## GeGa₂Te₄ (R3̄m), uniaxial strain ε = -1.5% along [0001]
rev-vdW-DF2 results
unit cell dimension a: 4.106 Å
c: 38.53 Å
mass density: 6.398 g/cm3
⟨d_NN⟩: 2.819 Å
shortest Ga nearest-neighbour distance: 2.749 Å
longest Ga–X distance (X = first-shell neighbor): 3.055 Å

## Sc2InGaO6 (R32), R32 order with 100% unlike pairs
optB88-vdW results
remark: doubtful
hole effective mass (harmonic mean over directions): 2.342 m₀